We ran ωB97X-D3(BJ) on the product adduct in the gas-phase ligand-exchange reaction of Ga(CH3)3 with AlCl3 to give Ga(CH3)2Cl and Al(CH3)Cl2 (calculated as a singlet) and found that its Ga–C separation for the bond that undergoes scission in the reaction is 4.41 angstrom, its Mayer bond order of the reaction's scissile Ga–C bond is 0.00, its Al–Cl separation for the bond that undergoes scission in the reaction is 2.25 angstrom, its Mayer bond order of the reaction's scissile Al–Cl bond is 0.73, its Ga-Cl internuclear distance for the bond formed in going from reactants to products is 2.40 angstrom and its Mayer bond order of the new Ga–Cl bond made by the reaction is 0.47. We ran PBE0-D3(BJ) on gaseous GaMe2(NCO) and found that its Ga-L bond length (L bound through C) is 1.938 angstrom, its Ga-L bond length (L bound through N) is 1.858 angstrom, its central Ga atomic charge from intrinsic atomic orbitals is 1.03 e and its Bader partial charge on the Ga centre is 1.46 e. When gaseous GaMe3(NH3) (name: amminetrimethylgallium) is calculated with ωB97X-D3(BJ), the centre-to-ligand Ga–C distance is 1.992 angstrom, the interatomic distance d(Ga-N) is 2.188 angstrom, the carbon–gallium–carbon angle is 118 degrees and the C–Ga–N valence angle is 98 degrees. We ran ωB97X-D3(BJ) on gaseous Ga(CH2tBu)Cl2⁺ (doublet, cation of: dichloro(neopentyl)gallium) and found that its centre-to-ligand Ga–C distance is 2.170 angstrom, its centre-to-ligand Ga–Cl distance is 2.076 angstrom, its C–Ga–Cl valence angle is 111 degrees and its chlorine–gallium–chlorine angle is 137 degrees. When gaseous GaMe2(GeH3) (name: (germyl)dimethylgallium) is calculated with ωB97X-D3(BJ), the centre-to-ligand Ga–C distance is 1.969 angstrom, the interatomic distance d(Ga-Ge) is 2.432 angstrom, the carbon–gallium–carbon angle is 120 degrees and the C–Ga–Ge valence angle is 120 degrees. We ran ωB97X-D3(BJ) on gaseous GaMe2(OSiMe3)⁺ (doublet, cation of: dimethyl(trimethylsiloxo)gallium) and found that its centre-to-ligand Ga–C distance is 1.938 angstrom, its interatomic distance d(Ga-O) is 1.874 angstrom, its carbon–gallium–carbon angle is 143 degrees, its smallest ∠(C–Ga–O) is 108 degrees and its maximum bond angle θ(C-Ga-O) is 109 degrees. When gaseous GaMe(OSiH3) (name: methyl(siloxo)gallium) is calculated with ωB97X-D3(BJ), the interatomic distance d(Ga-C) is 1.997 angstrom, the interatomic distance d(Ga-O) is 1.803 angstrom and the C–Ga–O valence angle is 113 degrees. We ran ωB97X-D3(BJ) on gaseous GaMe2(OCH2CF3) (name: dimethyl(2,2,2-trifluoroethoxo)gallium) and found that its centre-to-ligand Ga–C distance is 1.957 angstrom, its interatomic distance d(Ga-O) is 1.820 angstrom, its carbon–gallium–carbon angle is 133 degrees, its smallest ∠(C–Ga–O) is 112 degrees and its maximum bond angle θ(C-Ga-O) is 115 degrees.